Compound, Case, Theory, Length of the shortest Te–F bond [Å], Longest Te–F bond [Å], Te–OH2 bond length [Å]
[TeF4(H2O)] in aqueous solution, "five-coordinate, distorted square pyramid, S = 0", B3LYP-D4/C-PCM with no outer waters, 1.927, 2.014, 2.398